When a neutral Si-site vacancy (next to 1 Si and 3 Sn) in ordered Sn0.25Si0.75 in R-3m (supercell size: 32 atoms) is calculated with WC, the density of states within about 0.4 eV of the Fermi level is 0.178 states/eV per atom.
When an ultrathin sheet of ordered InSe0.5S0.5 in Cm (2L) is calculated with PBE+D3(BJ), the mean distance to the nearest neighbour is 2.582 Å, the height between the outermost atoms is 13.68 Å and the mean spacing of the layers is 8.211 Å.
When a (001) slab of Fe2NiO3 in I4/mmm (d_slab = 13.0 Å) is calculated with GGA-PBE, the mean distance to the nearest neighbour is 2.083 Å, the distance between the film's outermost nuclei is 11.18 Å and the shortest distance between two atoms is 2.014 Å.
We ran rev-vdW-DF2 on a sheet of Sb2Ge3O9 in P63/m (2 layers) and found that its hole mass (harmonic mean over directions) is 1.819 m_e.